Computed values

Calculations on CaCd2Sb2 (P-3m1, No. 164) (300 K) with r2SCAN+rVV10 yield a median free path of the heat carriers of 38 nm, a median speed of heat-carrying phonons of 1.7 km s⁻¹ and a median phonon lifetime (heat-carrying modes) of 19 ps.
Calculations on α-PbO2-type MnF2 (300 K) with r2SCAN+U yield a median free path of the heat carriers of 12 nm, a median speed of heat-carrying phonons of 2.3 km s⁻¹ and a median phonon lifetime (heat-carrying modes) of 4.6 ps.